First-principles data

r2SCAN+rVV10 predicts that Ag3PtCl8 (C222, No. 21) has an avg. Bader charge (Ag) of 0.71 e, an avg. Bader charge (Pt) of 1.08 e and an avg. Bader charge (Cl) of -0.40 e.
r²SCAN predicts that Y3GeS2 (P-3m1, No. 164) (remark: metallic, and in good metals electrons carry most of the heat) has a κ_e (Wiedemann–Franz, 300 K) of 20 W m⁻¹ K⁻¹, a ratio of bulk to shear moduli (K/G) of 1.51, a v_l of 5.55 km/s, a transverse speed of sound of 3.29 km/s, a Debye velocity of 3.65 km/s, a Debye temperature of 382 K and a κ_min of 0.84 W m⁻¹ K⁻¹.
r2SCAN+rVV10 shifted to the HSE06 gap predicts that Cs6RaBr8 (R-3, No. 148) has an ordinary refractive index at 589 nm of 1.69 and a n (E ∥ c, λ = 589 nm) of 1.68.
r2SCAN+rVV10 shifted to the HSE06 gap predicts that Hg3HfO2F6 (R-3m, No. 166) has a long-wavelength limit of the optical refractive index n_∞ of 1.84, an ion-clamped dielectric constant of 3.37, a n(589 nm) of 1.88, a zero-frequency electronic birefringence Δn(0) of 0.210, a 589 nm birefringence of 0.234 and an energy at which direct absorption first reaches 1 per micrometre of 3.72 eV.
r2SCAN+rVV10 predicts that C2H8NO3P (P2_12_12_1, No. 19) has an occupation n_2p per C atom of 3.2, an occupied C 2p band center relative to the valence band maximum of -3.80 eV, an occupation n_1s per H atom of 0.6, an occupied H 1s band center relative to the valence band maximum of -5.09 eV, an occupation n_3p per P atom of 1.3 and an occupied P 3p band center relative to the valence band maximum of -4.69 eV.
r²SCAN gives MoGa5 (R-3c, No. 167) a V_zz(Mo) of -4.42 ×10²¹ V/m², an EFG asymmetry (Mo) of 0.00, a modulus of the molybdenum nuclear quadrupole coupling e²Qq/h of 2.35 MHz and a highest nuclear quadrupole resonance frequency of molybdenum of 0.705 MHz.
r²SCAN gives CuAgAl (I4mm, No. 107) a distance between the nearest copper and aluminum atoms of 2.54 Å and a distance between the nearest copper and silver atoms of 2.71 Å.
r2SCAN+U gives Mg2MnMoO6 (P1) a magnetization of 0.55 T.